DFT results

Crystal  Case  Functional  Remark  Energy of the transition state relative to the gas-phase reactant [eV]
reaction Rh(cod)(Cp)* → Rh(cod)* + (Cp)* on Rh(111) precovered with 5.1 O per nm²  1.57 nm² cell, cod: 1,5-cyclooctadiene  rev-vdW-DF2  this method missed its lab check on clean surfaces' barriers; any barrier to entering the layer is left out; the saddle is mainly another motion than the bond's breaking  -0.96
HCOOH* dissociation into HCO* and OH* on O-precovered Mo(110) (10.7 O/nm²)  in-plane cell area 1.12 nm²  RPBE//rev-vdW-DF2  the layer has a lower arrangement that the search missed; the barrier may be far too high, as the path may not begin at the reactant's lowest pose; counts from the reactant's rearranged layer; the top may be too high, as its layer is in a higher form than the reactant's; any barrier to entering the layer is left out  1.01
the reaction Ru(tmm)(CO)3* → Ru(CO)3* + tmm* on Ru(0001) precovered with 10.1 O per nm²  1.59 nm² cell, tmm: trimethylenemethane  RPBE//rev-vdW-DF2  the barrier may be far too high, as the path may not begin at the reactant's lowest pose; DFT didn't follow the whole path  2.80
reaction Ir(cod)(Cp)* → Ir(cod)* + (Cp)* on Ir(111)  cod: 1,5-cyclooctadiene  RPBE//rev-vdW-DF2  the saddle is mainly another motion than the bond's breaking  1.75
the reaction Si2H6* → 2 SiH3* on Si-terminated tetragonal MoSi2(112) precovered with 12.1 O per nm²  1.24 nm² cell  r²SCAN+rVV10//rev-vdW-DF2  the same calculation in rev-vdW-DF2 missed its lab check on clean surfaces' barriers; the layer has a lower arrangement that the search missed; the surface itself rearranges; the layer rearranges into a lower form than its reference; may include a further rebuilding of the surface; only an estimate, as no saddle converged  1.56